DFT results

LaAu2GaSn intermetallic (P4/nmm), (101) facet, terminated by a half layer of La over AuGa by r2SCAN => γ_surf 1.00 J m-2